{"formula": "MnP-type MoAs", "sg": "Pnma", "xc": "DFT (PBEsol)", "lattice constant a [Å]": 5.978, "lattice parameter b [Å]": 3.334, "unit-cell parameter c [Å]": 6.382, "density [g/cm3]": 8.922, "average nearest-neighbor distance [Å]": 2.528, "minimum distance between any two atoms [Å]": 2.528}